When Zn_i in amorphous Ta75Si25 (relaxation started from the biggest holes in the network, averaged over sites) is calculated with DFT-r2SCAN (remark: a learned potential made the glass), the Zn Bader charge at the local minimum is -0.69 e, the Bader volume of Zn at rest is 13.8 Å^3, the magnetic moment of Zn at rest is 0 Bohr magnetons and the first-neighbour distance of the Zn atom at its local energy minimum is 2.39 Å. When a surface Zn atom (bonded to H and 3 O; 1.0 Å below the adsorbate-free surface's top heavy atom) beside reacted SiH4 (split into SiH3 (on O) and H (on Zn)) on hydroxylated wurtzite ZnO(0001) (5.6 bridging OH/nm²) (adsorbed at an areal density of 0.92/nm²) is calculated with r2SCAN on r2SCAN+rVV10 geometries (remark: the slab has an unscreened polarization field; other products may be lower), the ground-state partial charge on Zn from Bader analysis is 1.06 e and the net Bader charge of the core-ionized zinc atom, core-hole charge included is 1.65 e.